compound	case	theory	remark	electron barrier shift ΔΦ_e at the upper interface (nonstoichiometric minus stoichiometric) [eV]
short-circuited W(110)/ZrO2(001)/W(110) capacitor with a polar Pca2_1 film	8 cation planes thick, bcc W strained to fit the film, abrupt single-domain model, polarization counted from cubic fluorite, with 1/2 N added for each outermost cation at its top interface, polarized away from the top interface	PBEsol on r2SCAN+rVV10 geometries	not checked against measurements	-0.09
short-circuited TiN(111)/wz-Al0.67Sc0.33N(0001)/TiN(111) heterostructure with each electrode terminated by its Ti plane	8 cation planes thick, ordered alloy with zigzag chains of the rarer cation, rock-salt TiN strained to fit the film, single domain, with 1/3 O added for each outermost cation at its top interface, polarized away from the top interface	PBEsol on r2SCAN+rVV10 geometries	not checked against measurements; the electrode is strained by up to 5.6%; an interface reacted; sensitive to spin; carriers spilled into the film in r2SCAN+rVV10, so barriers and fields reflect a pinned band edge, not the interface	-0.86
shorted Hf0.5Zr0.5O2-based FeCAP (Pca21 phase, (111) orientation) with Pt(111) electrodes	6 cation planes thick, ordered alloy, fcc Pt strained to fit the film, abrupt single-domain model, polarization counted from cubic fluorite, with 1/2 N added for each outermost cation at its top interface, polarized away from the top interface	TASK on r2SCAN+rVV10 geometries	not checked against measurements; an electrode reconstructed; an electrode reconstructed in the reference capacitor	0.51
short-circuited Pt/BaTiO3/Pt heterostructure (tetragonal P4mm film, all layers (001)-oriented)	TiO2-terminated film, 17 cation planes, fcc Pt electrodes clamped to the film lattice, abrupt monodomain model, top interface with a full layer of Al on the outermost cation sites, polarization pointing into the top interface	LDA on r2SCAN+rVV10 geometries	not checked against measurements; carriers spilled into the film in r2SCAN+rVV10, so barriers and fields reflect a pinned band edge, not the interface; carriers spilled into the film in r2SCAN+rVV10, so barriers and fields reflect a pinned band edge, not the interface in the reference capacitor	0.04